DFT results

Within r2SCAN+SOC, tetragonal PtPd$_{3}$(100) surface in I4/mmm, No. 139 (7.8 Å film) is found to have an E$_{vac}$ − E$_{F}$ of 5.22 eV.

Within SCAN, tetragonal Ba$_{4}$SbTe$_{2}$Br in I4/mmm, No. 139 is found to have a hole effective mass m$_{h}$* harmonically averaged over directions of 0.419 m_0.

A neutral W vacancy (site 1 of 3) in tetragonal TaNb$_{4}$W$_{5}$ in P4/mmm, No. 123 (40-atom cell) was studied in r2SCAN, where its mean outward displacement of first-shell atoms from the defect site equals -0.029 angstrom and its maximum displacement of a host atom from its unrelaxed position equals 0.034 angstrom.

tetragonal Zn4SeSTe2 in I-4, no. 82 was studied in SG4, where its aggregate compressional wave velocity V$_{P}$ equals 4.187 km/s, its polycrystalline shear wave velocity equals 2.202 km/s and its θ$_{D}$ from elastic constants equals 253.9 K.

Within HSE06, tetragonal HfZr$_{3}$W$_{4}$Ag$_{4}$ in I4mm, No. 107 is found to have an average DOS within approximately ±0.4 eV of the Fermi level of 0.399 states/eV per atom.

A thin (001)-oriented layer of HfAg (about 13 Å thick) was studied in LDA, where its average DOS within approximately ±0.2 eV of the Fermi level equals 0.925 states/eV per atom.

Within r2SCAN+SOC, the (11-20) surface of CsYCdBr6 in P312 (7.2 Å film) (remark: doubtful: it includes the strain energy of another functional's geometry) is found to have a specific surface energy of 0.13 J/m2.

hexagonal La$_{2}$CuZnSi$_{2}$(11$\bar{2}$0) surface in P$\bar{6}$m2, No. 187 (8.3 Å film) was studied in r2SCAN+SOC (remark: doubtful: it includes the strain energy of another functional's geometry), where its specific surface energy equals 1.34 J/m2.

Cl on the Te site (site 2 of 2) in rhombohedral In$_{4}$Te$_{2}$SeS in R3m, No. 160 (1 in 8) was studied in r2SCAN+D3(BJ), where its energy of substitution equals -0.05 eV.

Rb substituting for K (site 2 of 2) in K2PbHgCl6 in R3 (1 in 6) was studied in r2SCAN, where its length of lattice vector a equals 7.560 angstrom, its lattice parameter c equals 18.76 angstrom, its average distance from the dopant site to its 6 nearest neighbors equals 3.363 angstrom and its relative change in volume per atom equals 0.586 %.

Within HSE06, Zn on the In site (site 2 of 4) in monoclinic ScIn$_{4}$Ga$_{3}$N$_{8}$ in Cm, No. 8 (1 in 8) is found to have a theoretical largest energy gap near the Fermi level of 1.635 eV and a theoretical energy gap between occupied and unoccupied states of 0.000 eV.

Within HSE06, CsKMgSnS4 in I222 is found to have a m$_{e}$* of 0.37 m_0.